N2TaTi (space group No. 141), Rh diffusion by exchange with a vacancy, ordered compound, not a random alloy, X_N–V_N pair (X = migrating atom)
functional: optB86b-vdW on r²SCAN geometries
remark: the same calculation in r2SCAN missed its lab check
activation energy of diffusion at a fixed vacancy concentration: 2.13 eV

titanium diboride (TiB2) (space group No. 191), K diffusion by exchange with a vacancy, Ti-site substitutional–vacancy pair, vacancy also on the Ti site
functional: PBEsol on r²SCAN geometries
remark: the same calculation in r2SCAN missed its lab check; may not be converged with the cell's size
activation energy of diffusion at a fixed vacancy concentration: 5.42 eV